compound & symmetry & case & expt. & theory & calculated bandgap energy [eV] \\
\hline
Al2Pt & I4/mcm & on the lattice of Al2Cu & unstrained Al2Pt (Fm-3m): band gap 0 eV (a metal, no gap) & SCAN+rVV10 & 0.0 \\
orthorhombic Sn$_3$Si$_2$Ge & Imm2 & -1.5% biaxial strain in the (001) plane & - & r²SCAN & 0.4 \\
tetragonal Ta$_3$W$_2$Mo & P4/mmm & - & - & WC & 0.0 \\
cubic LiVPtZn & F$\bar{4}$3m & on the lattice of LiNbPtZn & - & revM11 & 4.8 \\